Calculated properties

r²SCAN-D4//ωB97X-D3(BJ) gives the removal of one chlorine atom from an isolated CF2ClBr molecule to leave CF2Br (remark: not checked against measurements) a bond dissociation energy at 0 K of 3.29 eV.

PBE0-D3(BJ)//ωB97X-D3(BJ) predicts that cleavage of the SiCl2–SiCl3 bond in gas-phase Si(SiCl3)Cl2 (remark: not checked against measurements) has a bond dissociation energy at 0 K of 1.69 eV.